First-principles data

Calculations on LiZnSeCl (space group R3m) with RPA@r2SCAN yield an E<sub>form</sub> of -1.4 eV/atom.
With r²SCAN, we obtain for tetragonal Ti<sub>3</sub>NbCN<sub>3</sub> (space group P4/mmm, No. 123) an E<sub>form</sub> of -1.6 eV/atom.
With RPA@r2SCAN, we obtain for rhombohedral TaHfC<sub>2</sub> (space group R3m, No. 160) (remark: doubtful: it includes the strain energy of another functional's geometry) an E<sub>form</sub> of -0.6 eV/atom.
Calculations on MgPb2Sn2S5 (space group Imm2) with MACE-MPA-0 (machine-learned potential) yield an E<sub>form</sub> of -0.6 eV/atom.
With PBEsol+SOC, we obtain for monoclinic InAl<sub>3</sub>As<sub>2</sub>Sb<sub>2</sub> (space group Cm, No. 8) (remark: doubtful: it includes the strain energy of another functional's geometry) an E<sub>form</sub> of -0.2 eV/atom.
Calculations on tetragonal Hf<sub>2</sub>TaIn (space group P4/mmm, No. 123) with PET-OMat-S (machine-learned potential) yield an E<sub>form</sub> of -0.1 eV/atom.
With SevenNet-l3i5 (machine-learned potential), we obtain for Mg4Sc3Ag (space group Im-3m) an E<sub>form</sub> of 0.0 eV/atom.
Calculations on trigonal MoSnSSe<sub>3</sub> (space group P3m1, No. 156) with rVV10 yield an E<sub>form</sub> of -0.3 eV/atom.